DFT results

When non-crystalline C₀.₈₃Si₀.₁₇ (2.499 g/cm3) is calculated with r2SCAN+rVV10 (remark: a learned potential made the glass; this method failed its lab check; its conductivities tend to be low), the harmonic (Allen-Feldman) thermal conductivity at 100 K is 0.430 W/(m·K), the harmonic (Allen-Feldman) thermal conductivity at 150 K is 0.723 W/(m·K), the harmonic (Allen-Feldman) thermal conductivity at 200 K is 0.973 W/(m·K), the harmonic (Allen-Feldman) thermal conductivity at 250 K is 1.17 W/(m·K), the harmonic (Allen-Feldman) thermal conductivity at 400 K is 1.56 W/(m·K) and the harmonic (Allen-Feldman) thermal conductivity at 500 K is 1.69 W/(m·K).